Computed values

Calculations on InZn2La3 [P4/mmm] with r2SCAN yield a resistivity times mean free path along worst axis of 19.5 ×10⁻¹⁶ Ω m² and a spin polarisation of current of -2 %. Calculations on Ga4Cu3Zr2 [Cmce] with r2SCAN yield a resistivity times mean free path along worst axis of 29.6 ×10⁻¹⁶ Ω m². With r2SCAN, we obtain for IrVSi [P-6m2] a resistivity times mean free path along worst axis of 16.9 ×10⁻¹⁶ Ω m². Calculations on MoHf2B2 [Immm] with r2SCAN yield a resistivity times mean free path along worst axis of 13.7 ×10⁻¹⁶ Ω m². With r2SCAN, we obtain for Sr2Mg3Pd2 [C2/m] a resistivity times mean free path along worst axis of 19.7 ×10⁻¹⁶ Ω m². With r2SCAN, we obtain for InAu2Mg [P2/m] a resistivity times mean free path along worst axis of 11.4 ×10⁻¹⁶ Ω m². Calculations on AlCrVC [P-3m1] with r2SCAN yield a resistivity times mean free path along worst axis of 65.5 ×10⁻¹⁶ Ω m². Calculations on Cd2AgRb3F9 [P-3m1] with r2SCAN yield a resistivity times mean free path along worst axis of 413 ×10⁻¹⁶ Ω m² and a spin polarisation of current of -100 %. With r2SCAN, we obtain for Pt2GdSi [Pnma] a resistivity times mean free path along worst axis of 33.6 ×10⁻¹⁶ Ω m² and a spin polarisation of current of 13 %. With r2SCAN, we obtain for AuNiFe2 [P4/mmm] a resistivity times mean free path along worst axis of 10.1 ×10⁻¹⁶ Ω m² and a spin polarisation of current of 55 %. With r2SCAN, we obtain for PdAg3Au8 [P-1] a resistivity times mean free path along worst axis of 13.5 ×10⁻¹⁶ Ω m². Calculations on Sc3AsTe2 [C2/m] with r2SCAN yield a resistivity times mean free path along worst axis of 31.2 ×10⁻¹⁶ Ω m². Calculations on CoMn3 [Cmcm] with r2SCAN yield a resistivity times mean free path along worst axis of 33.1 ×10⁻¹⁶ Ω m² and a spin polarisation of current of 47 %. Calculations on Sn2NiCoLa6 [I4/mmm] with r2SCAN yield a resistivity times mean free path along worst axis of 44.6 ×10⁻¹⁶ Ω m². Calculations on GaIn3Pd4 [P4/mmm] with r2SCAN yield a resistivity times mean free path along worst axis of 12.0 ×10⁻¹⁶ Ω m². With r2SCAN, we obtain for Ni6CoMo [Amm2] a resistivity times mean free path along worst axis of 16.1 ×10⁻¹⁶ Ω m² and a spin polarisation of current of -7 %. With r2SCAN, we obtain for SnPd2La2P [P-6m2] a resistivity times mean free path along worst axis of 58.8 ×10⁻¹⁶ Ω m². Calculations on GaCuTiGe [P4/nmm] with r2SCAN yield a resistivity times mean free path along worst axis of 12.4 ×10⁻¹⁶ Ω m². With r2SCAN, we obtain for Y6P5Se [C2/m] a resistivity times mean free path along worst axis of 37.1 ×10⁻¹⁶ Ω m². Calculations on RhNi3Co2 [C2/m] with r2SCAN yield a resistivity times mean free path along worst axis of 11.7 ×10⁻¹⁶ Ω m² and a spin polarisation of current of 54 %. With r2SCAN, we obtain for Sn7Pd2Sr3 [Cmmm] a resistivity times mean free path along worst axis of 37.8 ×10⁻¹⁶ Ω m². With r2SCAN, we obtain for Mg5La3 [Cmmm] a resistivity times mean free path along worst axis of 37.8 ×10⁻¹⁶ Ω m². With r2SCAN, we obtain for SnNb5B2 [I4/mcm] a resistivity times mean free path along worst axis of 22.8 ×10⁻¹⁶ Ω m². Calculations on ScCo2Ga3 [P6/mmm] with r2SCAN yield a resistivity times mean free path along worst axis of 23.4 ×10⁻¹⁶ Ω m² and a spin polarisation of current of 4 %.